{"formula": "ordered CaTe0.75S0.25(11-20) surface", "sg": "R3m, no. 160", "xc": "r2SCAN+rVV10", "IP [eV]": 4.90}
{"formula": "cesium copper oxide CsCuO", "sg": "Cmcm, no. 63", "case": "(110) facet", "xc": "r2SCAN+U", "IP [eV]": 2.05}
{"formula": "Mg2Rb2Si2O7(10-10) surface", "sg": "P-31m, no. 162", "xc": "r2SCAN", "IP [eV]": 3.68}
{"formula": "Li3VO4", "sg": "Pmn21", "case": "(010) surface", "xc": "r2SCAN", "IP [eV]": 6.54}
{"formula": "lithium silver sulfide Li3AgS2", "sg": "Ibam, no. 72", "case": "(121) facet", "xc": "r2SCAN", "IP [eV]": 4.75}
{"formula": "K2NiF4-type MnSr2O4(001) surface", "xc": "r2SCAN", "IP [eV]": 3.74}
{"formula": "Sm2MgPtO6", "sg": "P21/c", "case": "(111) surface", "xc": "r2SCAN", "remark": "4f levels left out", "IP [eV]": 5.27}
{"formula": "NaC10NF14(001) surface", "sg": "P-1, no. 2", "xc": "r2SCAN", "IP [eV]": 6.32}
{"formula": "Ba2Sn intermetallic", "sg": "Pnma, no. 62", "case": "(001) facet", "xc": "r2SCAN+rVV10", "IP [eV]": 2.33}
{"formula": "AuIn3O6", "sg": "C2/m", "case": "(111) surface", "xc": "r2SCAN", "IP [eV]": 6.34}
{"formula": "o'-phosphorus(V) oxide(100) surface", "xc": "r2SCAN+rVV10", "IP [eV]": 9.92}
{"formula": "silver magnesium aluminum sulfide AgMg2AlS4", "sg": "I-42m, no. 121", "case": "(102) facet", "xc": "r2SCAN+rVV10", "IP [eV]": 5.86}